| Compound | Case | Method | Remark | Result |
|---|---|---|---|---|
| low-density a-InGaZnO4 (ρ = 5.24 g/cm³) | Zn atom (bonded to 4 O at 1.89 to 2.14 Å), undefected host, quenched structure no. 6 | LAK on r²SCAN geometries | such values missed their lab check; a learned potential made the glass | quadrupole coupling C_Q of ⁶⁷Zn 26.8 MHz |
| amorphous In-Ga-Zn oxide (In:Ga:Zn = 1:3:6) | Zn atom (with a share of the trapped electrons; neighbours O at 1.91 and 1.97 Å; nearest metal In at 2.61 Å; 3.76 Å from the defect) at interstitial H (charge -1; as a hydroxyl; nearest metals Zn at 2.4 Å, Zn at 2.4 Å, Zn at 2.6 Å, Ga at 2.7 Å and Ga at 2.8 Å) | LAK on r²SCAN geometries | such values missed their lab check; a learned potential made the glass; metals trap two of the electrons, and in HSE06 such forms are almost never as stable as charge +1; includes a lasting rearrangement of the glass | quadrupole coupling C_Q of ⁶⁷Zn 42.1 MHz; field-gradient asymmetry η 0.35 |
| amorphous Ga-Zn oxide (Ga:Zn = 1:5) | Zn atom (bonded to 4 O; 3.73 Å from the defect) at an O vacancy holding one H (charge +1; as H on metal; the missing O was bonded to 4 Zn; nearest metals Zn at 1.7 Å, Zn at 2.1 Å, Zn at 2.8 Å, Zn at 3.2 Å and Zn at 3.6 Å) | HSE06 on r²SCAN geometries | such values missed their lab check; a learned potential made the glass; includes a lasting rearrangement of the glass | quadrupole coupling C_Q of ⁶⁷Zn 21.7 MHz |
| amorphous oxide with a metal composition of In:Ga:Zn = 2:1:1 | Zn atom (bonded to 4 O at 1.94 to 2.05 Å), undefected host, quenched structure no. 4 | HSE06 on r²SCAN geometries | such values missed their lab check; a learned potential made the glass | quadrupole coupling C_Q of ⁶⁷Zn 25.1 MHz |
| amorphous oxide with a metal composition of In:Ga:Zn = 1:1:2 | Zn atom (bonded to 4 O; 1.94 Å from the defect) at an O vacancy (charge +2; the missing O was bonded to 2 Ga and 1 Zn; nearest metals Ga at 1.7 Å, Zn at 1.9 Å, Ga at 1.9 Å, Zn at 3.3 Å and In at 3.3 Å) | HSE06 on r²SCAN geometries | such values missed their lab check; a learned potential made the glass; the structure isn't a minimum in HSE06; includes a lasting rearrangement of the glass | quadrupole coupling C_Q of ⁶⁷Zn -16.4 MHz |
| amorphous oxide with a metal composition of In:Ga:Zn = 2:1:3 | Zn atom (neighbours O at 1.98, 2.00 and 2.02 Å; H at 1.59 Å; nearest metal In at 2.87 Å; 1.59 Å from the defect) at an O vacancy holding one H (charge +1; as H on metal; the missing O was bonded to 1 In and 2 Zn; nearest metals Zn at 2.0 Å, Zn at 2.2 Å, In at 2.5 Å, Zn at 3.0 Å and In at 3.1 Å) | HSE06 on r²SCAN geometries | such values missed their lab check; a learned potential made the glass | quadrupole coupling C_Q of ⁶⁷Zn -22.7 MHz; field-gradient asymmetry η 0.34 |
| amorphous In-Zn oxide (In:Zn = 1:3) | Zn atom (bonded to 4 O; 3.75 Å from the defect) at interstitial H (charge +1; as a hydroxyl; nearest metals Zn at 2.1 Å, Zn at 2.4 Å, In at 2.6 Å, In at 2.7 Å and Zn at 2.7 Å) | LAK on r²SCAN geometries | such values missed their lab check; a learned potential made the glass; includes a lasting rearrangement of the glass | quadrupole coupling C_Q of ⁶⁷Zn 15.4 MHz |
| amorphous In-Ga-Zn oxide (In:Ga:Zn = 5:1:3) | Zn atom (bonded to 4 O at 1.95 to 2.05 Å), defect-free, quenched sample 1 | r2SCAN meta-GGA | such values missed their lab check; a learned potential made the glass | quadrupole coupling C_Q of ⁶⁷Zn 17.3 MHz; field-gradient asymmetry η 0.43 |
| amorphous oxide with a metal composition of In:Ga:Zn = 4:2:3 | Zn atom (bonded to 4 O; 3.33 Å from the defect) at an O vacancy (charge 0; the missing O was bonded to 3 In; nearest metals In at 1.5 Å, In at 2.1 Å, In at 2.5 Å, Zn at 2.8 Å and Zn at 3.3 Å) | HSE06 on r²SCAN geometries | such values missed their lab check; a learned potential made the glass | quadrupole coupling C_Q of ⁶⁷Zn 27.2 MHz |
| amorphous In-Ga-Zn oxide (In:Ga:Zn = 5:1:6) | Zn atom (bonded to 4 O; 2.40 Å from the defect) at interstitial H (charge -1; as a hydroxyl; nearest metals Zn at 2.4 Å, In at 2.6 Å, In at 2.8 Å, In at 2.9 Å and In at 3.1 Å) | LAK on r²SCAN geometries | such values missed their lab check; a learned potential made the glass; metals trap two of the electrons, and in HSE06 such forms are almost never as stable as charge +1; includes a lasting rearrangement of the glass | quadrupole coupling C_Q of ⁶⁷Zn -19.4 MHz |
| amorphous oxide with a metal composition of In:Ga:Zn = 1:1:4 | Zn atom (bonded to 4 O; to 5 O without the defect; 2.45 Å from the defect) at an O vacancy holding one H (charge -1; as H on metal; the missing O was bonded to 1 In and 3 Zn; nearest metals Ga at 1.5 Å, In at 1.8 Å, Zn at 2.5 Å, Zn at 2.6 Å and Zn at 3.3 Å) | LAK on r²SCAN geometries | such values missed their lab check; a learned potential made the glass; metals trap two of the electrons, and in HSE06 such forms are almost never as stable as charge +1 | quadrupole coupling C_Q of ⁶⁷Zn 29.6 MHz |
| indium zinc oxide (amorphous, 1 In per 5 Zn) | Zn atom (bonded to 4 O at 1.93 to 2.10 Å), undefected host, quenched structure no. 2 | LAK on r²SCAN geometries | such values missed their lab check; a learned potential made the glass; the sign means little, as η is near 1 | quadrupole coupling C_Q of ⁶⁷Zn -16.7 MHz |
| indium zinc oxide (amorphous, 2 In per 1 Zn) | Zn atom (bonded to 4 O; 3.80 Å from the defect) at an O vacancy holding two H (charge 0; as two H on metals; the missing O was bonded to 4 In; nearest metals In at 2.1 Å, In at 2.2 Å, In at 2.7 Å, In at 3.0 Å and In at 3.5 Å) | r2SCAN meta-GGA | such values missed their lab check; a learned potential made the glass; the structure isn't a minimum in HSE06 | quadrupole coupling C_Q of ⁶⁷Zn -15.0 MHz; field-gradient asymmetry η 0.49 |
| gallium zinc oxide (amorphous, 1 Ga per 2 Zn) | Zn atom (with a share of the trapped electrons; neighbours O at 1.96, 2.07 and 2.13 Å; nearest metal Zn at 2.36 Å; 4.11 Å from the defect) at interstitial H (charge -1; as a hydroxyl; nearest metals Zn at 2.4 Å, Ga at 2.4 Å, Zn at 2.4 Å, Zn at 2.7 Å and Zn at 2.7 Å) | r2SCAN meta-GGA | such values missed their lab check; a learned potential made the glass; metals trap two of the electrons, and in HSE06 such forms are almost never as stable as charge +1 | quadrupole coupling C_Q of ⁶⁷Zn -24.7 MHz; field-gradient asymmetry η 0.09 |
| amorphous oxide with a metal composition of In:Ga:Zn = 2:2:1 | Zn atom (bonded to 4 O; 2.32 Å from the defect) at interstitial H (charge +1; as a hydroxyl; nearest metals Zn at 2.3 Å, Zn at 2.5 Å, In at 2.7 Å, Ga at 2.9 Å and Ga at 3.0 Å) | HSE06 on r²SCAN geometries | such values missed their lab check; a learned potential made the glass; includes a lasting rearrangement of the glass | quadrupole coupling C_Q of ⁶⁷Zn -21.1 MHz |
| amorphous In-Ga-Zn oxide (In:Ga:Zn = 1:3:2) | Zn atom (bonded to 4 O; 3.46 Å from the defect) at an O vacancy holding one H (charge -1; as H on metal; the missing O was bonded to 2 Ga and 1 Zn; nearest metals Zn at 1.2 Å, Ga at 1.8 Å, Ga at 2.2 Å, Zn at 3.1 Å and Zn at 3.6 Å) | LAK on r²SCAN geometries | such values missed their lab check; a learned potential made the glass; metals trap two of the electrons, and in HSE06 such forms are almost never as stable as charge +1; includes a lasting rearrangement of the glass | quadrupole coupling C_Q of ⁶⁷Zn -19.5 MHz |
| indium zinc oxide (amorphous, 1 In per 2 Zn) | Zn atom (with a share of the trapped electrons; neighbours O at 1.99, 2.06 and 2.18 Å; nearest metal Zn at 2.65 Å; 3.79 Å from the defect) at interstitial H (charge -1; as a hydroxyl; nearest metals Zn at 2.4 Å, In at 2.4 Å, In at 2.8 Å, Zn at 3.0 Å and In at 3.0 Å) | LAK on r²SCAN geometries | such values missed their lab check; a learned potential made the glass; it may ionize in a larger cell; metals trap two of the electrons, and in HSE06 such forms are almost never as stable as charge +1 | quadrupole coupling C_Q of ⁶⁷Zn -16.2 MHz; field-gradient asymmetry η 0.84 |